{"compound": "InGaZnO4 with an amorphous structure", "system": "O atom (bonded to 1 In and 3 Zn; 3.06 Å from the defect) at an O vacancy (charge 0; the missing O was bonded to 3 In; nearest metals In at 1.7 Å, In at 1.8 Å, In at 2.1 Å, Zn at 3.1 Å and In at 3.2 Å)", "method": "HSE06 on r2SCAN geometries", "remark": "such values missed their lab check; a learned potential made the glass", "¹⁷O NMR quadrupolar coupling parameter C_Q [MHz]": -1.40}